Calculated properties

formula; symmetry; system; method; mean atomic volume [A^3/atom]
Cd2Ge2S3Te; #47; -; SevenNet-l3i5 (machine-learned potential); 22.4
Pt4GeSi3; #6; -1.2% [100] uniaxial strain; PBE; 15.7